Calculated properties

Task: estimate the HSE06 result for Hf on Al's site next to Mg on Al's site in wurtzite AlN (P63mc) (charge +1, spin 1/2, about Cs symmetry, nucleus: N with 4 Al at 1.89 to 1.90 Å, 2.89 Å from the atom with the most spin, mean of 2 alike).
Answer: isotropic ¹⁴N hyperfine coupling a 2.56 MHz, axial ¹⁴N hyperfine coupling b (A∥ = a + 2b) 3.33 MHz, quadrupole coupling eQVzz/h of ¹⁴N 0.40 MHz, field-gradient asymmetry η 0.25, net spin on the atom (in its Voronoi cell) 0.059 electrons and net s spin on the atom (in its PAW sphere) 0.002 electrons

Task: estimate the DD-PBE0 on HSE06 geometries result for a Si–vacancy defect pair (Si_B–V_N) in cubic BN (charge 0, spin 1, about C3v symmetry, nucleus: N with 3 B at 1.55 to 1.57 Å and 1 Si at 1.85 Å, 1.85 Å from the atom with the most spin, mean of 3 alike).
Answer: isotropic ¹⁴N hyperfine coupling a 6.45 MHz, axial ¹⁴N hyperfine coupling b (A∥ = a + 2b) 1.02 MHz, quadrupole coupling eQVzz/h of ¹⁴N -1.03 MHz and net spin on the atom (in its Voronoi cell) 0.036 electrons

Task: estimate the HSE06 result for a Cd–Mg defect pair (Cd_Ga–Mg_Ga) in wurtzite GaN (charge -1, spin 1/2, about Cs symmetry, nucleus: N with 2 Ga at 1.91 Å, 1 Mg at 2.05 Å and 1 Cd at 2.25 Å, with the most spin).
Answer: isotropic ¹⁴N hyperfine coupling a 19.6 MHz, axial ¹⁴N hyperfine coupling b (A∥ = a + 2b) 30.8 MHz, quadrupole coupling eQVzz/h of ¹⁴N 4.95 MHz, field-gradient asymmetry η 0.47, net spin on the atom (in its Voronoi cell) 0.654 electrons and net s spin on the atom (in its PAW sphere) 0.015 electrons

Q: What does DD-PBE0 on HSE06 geometries give for an Al–O defect pair (Al_Si–O_N) in sinoite (Si2N2O) (charge -1, spin 1/2, about C1 symmetry, nucleus: N with 3 Si at 1.72 to 1.75 Å, 1.75 Å from the atom with the most spin) (remark: this charge is never the stable one)?
A: The isotropic ¹⁴N hyperfine coupling a is 27.1 MHz, the axial ¹⁴N hyperfine coupling b (A∥ = a + 2b) is 2.88 MHz, the quadrupole coupling eQVzz/h of ¹⁴N is -2.23 MHz and the net spin on the atom (in its Voronoi cell) is 0.062 electrons.

Task: estimate the PBEsol on HSE06 geometries result for Os on Si's site in beta-Si3N4 (P63/m) (charge +2, spin 1, about Cs symmetry, nucleus: N with 2 Si at 1.76 to 1.79 Å and 1 Os at 1.86 Å, 1.86 Å from the atom with the most spin, mean of 2 alike) (remark: the ground state is unsure).
Answer: isotropic ¹⁴N hyperfine coupling a 0.83 MHz, axial ¹⁴N hyperfine coupling b (A∥ = a + 2b) 4.16 MHz and net spin on the atom (in its Voronoi cell) 0.210 electrons